Calculated properties

cubic La<sub>4</sub>P<sub>3</sub>N (space group #221) by DFT-PBE (remark: doubtful: the cell and its end members may not have kept one structure) → LaN–LaP mixing energy (Fm-3m endmembers as reference) 177.5 meV/atom